Calculations on α-Ga₂O₃:Ti (R-3c) with Ti_Ga on 6.25% of Ga sites, 2.6×10²¹ cm⁻³ (periodic array of neutral dopants, at the undoped r2SCAN lattice, site symmetry 1, no spin-orbit coupling) with HSE06 on r²SCAN geometries (remark: not checked against measurements) yield a calculated E_C − E_V of the undoped host of 4.616 eV.
With optB88-vdW//rev-vdW-DF2, we obtain for AlH₂(acac) adsorbed on Al-terminated NiAl(100) (acac: acetylacetonate) (remark: the same calculation in rev-vdW-DF2 missed its lab check; a bond is so stretched that an adsorbate may be little more than its pieces) an E_ads (negative if bound) of -3.78 eV and an E_form using solid Al and CH₄, H₂O and H₂ gases as references of 0.11 eV.
With r²SCAN+rVV10, we obtain for the reaction H2S → SH* + H* (dissociative adsorption) on W(110) with an ordered (2×1) O adlayer in triply coordinated sites at θ = 1/2 (1.13 nm² cell) a q_Bader of the reacting S atom at the TS of -0.11 e and a q_Bader of the reacting H atom at the TS of 0.02 e.
Calculations on an ordered monolayer of the phosphonic acid C8H19O3P (R-PO(OH)2 → RPO3H* + H*, R = octyl, H* on a surface anion) on bare tetragonal SrTiO3(001), TiO2-ended (4.95 molecules per nm², 3 per cell) with optB88-vdW on rev-vdW-DF2 geometries (remark: not checked against measurements; a proton has passed between the heads, so the equation gives their average form) yield an energy of reaction per attached molecule starting from the unfunctionalised substrate and the gas (negative if downhill) of -3.47 eV.
With harmonic transition-state theory on optB88-vdW//rev-vdW-DF2, we obtain for the reaction Al(CH3CH(CH2)CH3)2(Me-amd)* → Al(CH3CH(CH2)CH3)(Me-amd)* + CH3CH(CH2)CH3* on Al/Cu-terminated η2-CuAl(001) (axes b < c < a) (Me-amd: N,N'-dimethylacetamidinate) (remark: the same calculation in rev-vdW-DF2 missed its lab check on barriers) a log10(k_f/s⁻¹) at 200 °C of 8.6, a log10(k_f/s⁻¹) at 300 °C of 9.6, a log10(k_f/s⁻¹) at 400 °C of 10.3, a log10 of the backward rate constant in site⁻¹ s⁻¹ at 300 °C and unit coverages of 0.3 and a base-10 logarithm of the reactive sticking coefficient at 300 °C of 0.0.
Calculations on the reaction Ir(Me-amd)(CO)₂* → Ir(CH₃NC(CH₃)NCH₂)(CO)₂* + H* on Ir(111) precovered with 5.6 CO per nm² (1.61 nm² cell, Me-amd: N,N'-dimethylacetamidinate) with harmonic transition-state theory on RPBE//rev-vdW-DF2 (remark: any barrier to entering the layer is left out; may be too fast, as any rise to the separated fragments isn't counted) yield a log10(reaction probability per collision from the gas) at 300 °C, site blocking by the layer ignored of -26.4.
Calculations on an O atom (bonded to 2 In and 1 Ga; 3.30 Å from the defect) at an O vacancy (charge +2; the missing O was bonded to 1 In and 2 Ga; nearest metals Ga at 2.0 Å, Ga at 2.3 Å, In at 2.5 Å, Ga at 2.9 Å and Ga at 3.1 Å) in amorphous InGaO_x (In/Ga = 1/2) with LAK on r²SCAN geometries (remark: such values missed their lab check; a learned potential made the glass) yield a ¹⁷O QCC (C_Q) of 4.01 MHz.
Calculations on an O atom (bonded to 1 Si at 1.69 Å and 3 Hf at 2.22 to 2.46 Å; bonded to the added Si; 4.3 Å into the monoclinic HfO2(010) from the electrode's outer plane) at Si on Hf's site (3.6 Å into the monoclinic HfO2(010) from the electrode's outer plane) in a stack of m-phase HfO₂(010) film between TiN(001) contacts with 3.7 added oxygen atoms per square nanometer with PBEsol ΔSCF on r²SCAN geometries (remark: atoms' shifts narrowly missed their lab check; one small model of the interface; includes a wider rearrangement of the stack; the shift's zero is unsure by a few tenths of an eV) yield an oxygen 1s core-electron binding energy relative to its average between 3 and 5.5 Å from the metal in defect-free monoclinic HfO₂(010) of 1.18 eV, an O 1s core-level shift in the initial-state approximation, referenced to the average over sites 3–5.5 Å from the metal in defect-free m-HfO₂(010) of 0.81 eV and a final-state part of the O 1s CLS vs. the mean line in pristine m-HfO₂(010) at 3–5.5 Å from the metal of 0.37 eV.
Calculations on a C atom (in C3H5O2; bonded to 3 H and C) of reacted EtCOOH (split into C3H5O2 (on Zr) and H (on O)) on bare (1̄11) surface of monoclinic ZrO₂ (coverage 0.75 per nm²) with PBEsol ΔSCF on r²SCAN+rVV10 geometries (remark: not checked against measurements; other products may be lower) yield a ΔBE C 1s (ref. C bonded to 3 H and C in gas-phase EtCOOH) of -0.89 eV.
Calculations on a Rh substitutional on Al (Rh(Al)) in Al₄AsSb₃ (#215) (an ordered alloy, with the pure elements as reservoirs) with HSE06 hybrid DFT (remark: a hybrid suits this metal reservoir poorly; not checked against measurements) yield an E_f(q = -1, E_F = E_VBM) of 2.33 eV and an E_f(q = -2, E_F = E_VBM) of 3.69 eV.
Calculations on the second intermediate in the aqueous cleavage of the Si-O bond of SiF3-OAl(OH)2(H2O) (a cluster model of a silicate of Al) by acid hydrolysis with H3O⁺ (3 further explicit waters, etchant at 1 mol/L, associative path; at this point: adduct) with ωB97M-V/SMD//B3LYP-D4 yield a Si-O Wiberg bond order (bond to the leaving group) of 0.50, an intrinsic atomic orbital partial charge on the central silicon atom of 2.03 e and an IAO atomic charge on the departing O atom of -0.86 e.
Calculations on the gas-phase ligand exchange SiH(CH3)3 + Si(CH3)3(N(CH3)2) → SiH(CH3)2(N(CH3)2) + Si(CH3)4 with transition-state theory with Eckart tunneling on r²SCAN-D4//ωB97X-D3(BJ) (remark: not checked against measurements) yield a log₁₀[k_∞(100 °C)/(cm³ molec⁻¹ s⁻¹)] of -50.3, a log₁₀[k_∞(200 °C)/(cm³ molec⁻¹ s⁻¹)] of -43.3, a log₁₀[k_∞(300 °C)/(cm³ molec⁻¹ s⁻¹)] of -38.8 and a log₁₀[k_∞(400 °C)/(cm³ molec⁻¹ s⁻¹)] of -35.6.
Calculations on an oxygen–indium divacancy (V(O)–V(In)) in cubic indium oxide (on the In site with 6 O neighbours at a mean 2.19 Å, net spin 1 μB at charge 0 and 0 μB at charge -1) with HSE06 hybrid DFT (remark: one charge is never the lowest (negative U); such energies were too low in their lab check) yield a vertical absorption energy for exciting an electron from the defect at charge -1 to the conduction band of 2.18 eV.
Calculations on Rh(MeCp)(chd) adsorbed on Rh(111) precovered with 5.7 NH per nm² (1.57 nm² cell, chd: 1,3-cyclohexadiene) with rev-vdW-DF2 (remark: this method missed its lab check on clean surfaces) yield an E_ads (negative if bound) of -0.84 eV.
Calculations on gaseous Sc(MeCp)3 (name: tris(methylcyclopentadienyl)scandium) with G0W0@ωB97X-D3(BJ)//ωB97X-D3(BJ) (remark: not checked against measurements) yield an electron binding energy of occupied level 7, numbered downward from the highest with degenerate levels taken together of 12.5 eV, an electron binding energy of occupied level 8, numbered downward from the highest with degenerate levels taken together of 13.0 eV, an electron binding energy of occupied level 9, numbered downward from the highest with degenerate levels taken together of 13.3 eV, an electron binding energy of occupied level 10, numbered downward from the highest with degenerate levels taken together of 13.3 eV, an electron binding energy of occupied level 11, numbered downward from the highest with degenerate levels taken together of 14.4 eV and an electron binding energy of occupied level 12, numbered downward from the highest with degenerate levels taken together of 14.7 eV.
Calculations on Hf(N(CH₃)₂)4(gas) + 4 SiH₂I₂(gas) → HfSi₂(solid) + 2 SiI₄(gas) + 4 CH₃NCH₂(gas) + 6 H₂(gas) with optB88-vdW//rev-vdW-DF2 (remark: this method missed its lab check, putting depositions too far uphill) yield a ΔE_rxn (electronic) of 5.00 eV, a reaction free energy ΔG(T = 200 °C, p_i = 1 bar for each gas) of 0.30 eV, a reaction free energy ΔG(T = 300 °C, p_i = 1 bar for each gas) of -0.52 eV and a reaction free energy ΔG(T = 400 °C, p_i = 1 bar for each gas) of -1.35 eV.
With r2SCAN meta-GGA, we obtain for an O atom (bonded to 2 Ga and 1 Zn; 2.79 Å from the defect) at interstitial H (charge +1; as a hydroxyl; nearest metals Ga at 2.4 Å, Zn at 2.5 Å, Ga at 3.1 Å, Ga at 3.2 Å and Ga at 3.3 Å) in amorphous InGaZnO_x (In/Ga/Zn molar ratio 1/4/1) (remark: such values missed their lab check; a learned potential made the glass; includes a lasting rearrangement of the glass) a ¹⁷O QCC (C_Q) of -5.25 MHz and an EFG asymmetry parameter η of 0.64.
Calculations on the reaction Co(tmeda)Cl2* → CoCl2* + tmeda* on Co/Si-terminated CoSi(100) precovered with 10.2 H per nm² (1.56 nm² cell, tmeda: tetramethylethylenediamine) with rev-vdW-DF2 (remark: this method missed its lab check on clean surfaces' barriers; the barrier may be too high, as the path starts above the reactants' lowest state; only an estimate, as no saddle converged) yield an intrinsic activation energy of the surface step, from the adsorbed reactant of 0.83 eV and a transition-state energy relative to the gas-phase reactant of -0.66 eV.
Calculations on P on Ge's site next to P on Si's site in zinc-blende SiGe (F-43m) (an ordered alloy, charge +1, C3v symmetry) with HSE06 at r²SCAN's lattice yield a mean phosphorus–silicon neighbour distance (3 neighbours), defect's P nearest to Si, 64-site cell, single-k-point sampling of 2.311 angstrom and a mean phosphorus–germanium neighbour distance (3 neighbours), defect's P nearest to Ge, 64-site cell, single-k-point sampling of 2.384 angstrom.
With HSE06 on r²SCAN geometries, we obtain for a Ga atom (neighbours O at 1.81, 1.81, 1.82 and 2.00 Å; nearest metal Ga at 2.76 Å; 2.07 Å from the defect) at an O vacancy (charge +2; the missing O was bonded to 2 Ga and 1 Zn; nearest metals Ga at 2.1 Å, Zn at 2.1 Å, Ga at 2.5 Å, Zn at 2.8 Å and Ga at 3.1 Å) in amorphous GaZnO_x (Ga/Zn = 2/1) (remark: such values missed their lab check; a learned potential made the glass; includes a lasting rearrangement of the glass) a ⁷¹Ga C_Q of 42.0 MHz and an EFG asymmetry parameter η of 0.39.
With HSE06 on r²SCAN geometries, we obtain for an O atom (bonded to 3 In and 1 Zn; 3.40 Å from the defect) at an O vacancy with one H 4.0 Å away (charge -1; as H on metal; the missing O was bonded to 2 In and 2 Zn; the metals nearest to the vacant site are Ga at 1.6 Å, In at 1.6 Å, Zn at 2.1 Å, Ga at 3.2 Å and Zn at 3.4 Å) in amorphous In-Ga-Zn oxide (In:Ga:Zn = 3:1:1) (remark: such values missed their lab check; a learned potential made the glass; it may ionize in a larger cell; metals trap two of the electrons, and in HSE06 such forms are almost never as stable as charge +1) a ¹⁷O QCC (C_Q) of -1.89 MHz.
Calculations on O-deficient, Nd-doped monoclinic ZrO₂ (P21/c), 6.25% of cation sites holding Nd and 1.56% of O sites empty for charge neutrality (clamped to the polar phase's (001) plane at -2% biaxial strain, in its own lowest orientation, one quasi-random Zr30Nd2O63 cell) with r2SCAN meta-GGA (remark: not checked against measurements) yield an energy relative to the polar orthorhombic Pca2_1 film of -17.9 meV per formula unit.
With r2SCAN meta-GGA, we obtain for a Ca-site vacancy (V(Ca)) in fluorite calcium fluoride (net spin 1 μB at charge -1 and 0 μB at charge -2) a ΔQ (-1/-2) of 4.41 amu^½ Å and a largest shift in atomic position between the relaxed -1 and -2 charge states of 0.56 angstrom.
Calculations on HF/H₃PO₄ attack on the Si–O bond of Si(NH₂)₂(OH)–OSiH₃ (SiON cluster model) in water (3 further explicit waters, etchant at 1 mol/L, its parts already together, associative path) with LC-ωPBE-D3(BJ)/SMD//B3LYP-D4 (remark: this method missed its lab check) yield a relative Gibbs energy of the pre-reactive complex (25 °C, separated reactants as zero) of -9.0 kJ mol⁻¹, a relative Gibbs energy of intermediate 1 (adduct, 25 °C, separated reactants = 0) of -51.1 kJ mol⁻¹, a Gibbs free energy change from the isolated reactants to the second transition state (hydrogen transfer) at 25 °C of -49.2 kJ mol⁻¹, a G_rel of intermediate 2 (adduct, 25 °C, reference: reactants at infinite separation) of -84.8 kJ mol⁻¹, a ΔG(TS3, Si–O formation) vs. separated reactants at 25 °C of -41.5 kJ mol⁻¹ and a G(INT3, adduct) − G(separated reactants) at 25 °C of -80.7 kJ mol⁻¹.
With r²SCAN+rVV10, we obtain for Nb_6 cluster on α-cristobalite SiO₂(101) with 4.9 single silanols per nm² (remark: this method missed its lab check; reactions weren't searched for, so a lower one may exist) an energy of a surface-bond-breaking form relative to the ground-state intact form of -4.77 eV.
Calculations on a Si vacancy near the interface of SiO2 on 4H-SiC(11-20) (0.7 Å into the 4H-SiC from interface 1, at a site bonded to 3 C + 1 O, Fermi level at the VBM of 4H-SiC, against Si) with r2SCAN meta-GGA (remark: one site in one model; the defect moves or rebonds away from this site; includes a wider rearrangement of the stack; not checked against measurements) yield a formation energy of the +2 charge state of 2.20 eV, a formation energy of the +1 charge state of 3.25 eV and a formation energy of the 0 charge state of 5.60 eV.
Calculations on a free-standing 1.14 nm thick (110) film of WSi2 (I4/mmm) (5 atomic layers, with 5.6 O atoms/nm² adsorbed in an ordered layer on the top face, 300 K, current along [1-10]) with PBEsol + non-self-consistent spin-orbit coupling on rescaled r²SCAN geometries (remark: not checked against measurements) yield a width-normalized ballistic conductance of 5.03 G₀/nm, a specific ballistic conductance G_b/A of 0.344 ×10¹⁵ S/m², a ballistic conductance per unit area relative to bulk of 2.60, a relative conductivity σ/σ_bulk (constant-τ approximation, same τ for both) of 0.982 and a ballistic conductance normalised by that of the bare film for the same transport direction of 0.804.
Calculations on an O vacancy near the interface of HfO2/SiO2 on Si(110) (0.2 Å into the amorphous SiO2 from interface 1, the upper (110) face of Si against SiO2, at a site bonded to 2 Si) with HSE06 hybrid DFT (remark: one site in one model; this method missed its lab check) yield an effective U for charge state 0 of 5.52 eV.
Calculations on gaseous Co(CO)(NO)(py) (name: carbonyl(nitrosyl)(pyridine)cobalt) with ωB97M-V without VV10//ωB97X-D3(BJ) (remark: not checked against measurements; spin-contaminated) yield a rotationally averaged electronic polarisability in the static limit of 18.8 Å^3.
With r²SCAN+rVV10, we obtain for 2D Sn₂STe (SnS prototype), top Sn+S, bottom Sn+Te (second-lowest form kept from a search in a 2×2 cell, on the polar form's lattice, space group Cmm2) (remark: not checked against measurements; the gap closes away from the polar form, so it's sensitive to the k-mesh; only roughly relaxed, and may have returned to the polar or another known form) a total-energy difference E − E(polar) of 31.00 meV per 4-atom cell.
Calculations on a F–vacancy defect pair (Fᵢ–V(Ga)) in gallium nitride (net spin 1 μB at charge -1 and 0 μB at charge -2) with HSE06 + one-dimensional multiphonon theory (remark: the carrier changes its orbital on the way; such values missed their lab check badly, and real capture can be far faster) yield an electron trapping cross-section at 300 K, direct multiphonon mechanism, trap charge -1 before capture of 6.8e-19 cm², an electron trapping cross-section at 150 K, direct multiphonon mechanism, trap charge -1 before capture of 9.7e-20 cm², an electron trapping cross-section at 450 K, direct multiphonon mechanism, trap charge -1 before capture of 2.2e-18 cm², an electron trapping coefficient at 300 K via direct multiphonon emission, trap charge state -1 prior to capture of 1.8e-11 cm³/s and an E_a of the electron capture cross section around 300 K, defect initially in charge state -1 of 0.08 eV.
With LAK ΔSCF on r²SCAN geometries, we obtain for a hydroxyl's O at an O vacancy holding two H (charge +2) in amorphous InZnO_x (In/Zn = 1/1) (remark: a learned potential made the glass; some sites aren't minima in HSE06; some sites include a lasting rearrangement of the glass) a 1σ of the O 1s CLS (N = 7 sites) of 0.20 eV.